At the mTASK level, the Co_W defect in 2H-tungsten diselenide (1 of 8 replaced) shows a net spin magnetisation per cell of 2.994 Bohr magnetons and a maximum local spin moment of 2.052 Bohr magnetons. According to r²SCAN+D3(BJ), the neutral H_i defect in ordered InSe0.75S0.25 (P3m1) (32 atoms/cell) (remark: doubtful: the moment doesn't fit the electron count, so bands are partly filled on this k-mesh) has a net spin magnetisation per cell of 0.559 Bohr magnetons and a maximum local spin moment of 0.053 Bohr magnetons.